First-principles data

| Compound | System | Method | Longest Ti-C bond length in the adsorbate [angstrom] | d(C–C) in the adsorbate [angstrom] | Longest Ti-Cl bond length in the adsorbate [angstrom] |
|---|---|---|---|---|---|
| TiCpCl3 adsorbed on Si-terminated C54-TiSi2(111) precovered with 8.8 Si per nm² | surface cell area 1.36 nm² | rev-vdW-DF2 | 2.37 | 1.42 | 2.24 |